{"formula": "TaBeB", "sg": "P-6m2", "xc": "DFT (PBEsol)", "ρ(300 K) for 8 nm × 8 nm wire [μΩ·cm]": 71.9}
{"formula": "D022 HfAl3", "sg": "#139", "xc": "DFT (PBEsol)", "ρ(300 K) for 8 nm × 8 nm wire [μΩ·cm]": 27.6}
{"formula": "intermetallic ScMgCd2", "sg": "#225", "xc": "DFT (PBEsol)", "ρ(300 K) for 8 nm × 8 nm wire [μΩ·cm]": 20.5}
{"formula": "rock-salt ThC", "xc": "DFT (PBEsol)", "ρ(300 K) for 8 nm × 8 nm wire [μΩ·cm]": 49.1}
{"formula": "zirconium nitride (Zr2N)", "sg": "#141", "xc": "DFT (PBEsol)", "ρ(300 K) for 8 nm × 8 nm wire [μΩ·cm]": 56.9}
{"formula": "intermetallic WNiPt", "sg": "#44", "xc": "DFT (PBEsol)", "ρ(300 K) for 8 nm × 8 nm wire [μΩ·cm]": 15.3}
{"formula": "C2 Mg1 S1 Ti4", "sg": "#187", "xc": "DFT (PBEsol)", "ρ(300 K) for 8 nm × 8 nm wire [μΩ·cm]": 27.8}
{"formula": "strontium copper silicide (SrCu2Si2)", "sg": "#139", "xc": "DFT (PBEsol)", "ρ(300 K) for 8 nm × 8 nm wire [μΩ·cm]": 17.4}